Crystal  Space group  Theory  Formation energy [eV per atom]
MnPt15Al4  Cmmm  r2SCAN  -0.57
In$_3$GaP$_4$  No. 215  HSE06  -0.36
CsAl(SO4)2  P-3m1  r2SCAN  -2.03
Eu3SiO  Pnma  PBE  -1.42